Computed values

Compound & System & Method & Remark & ¹¹⁵In quadrupolar coupling constant C_Q [MHz] & η (EFG) \\
\hline
low-density amorphous InGaZnO$_{4}$ (5.53 g/cm³) & In atom (bonded to 5 O at 2.06 to 2.23 Å), defect-free, quenched sample 2 & DFT-r2SCAN & such values missed their lab check, which had only other elements; a learned potential made the glass & 297 & 0.67 \\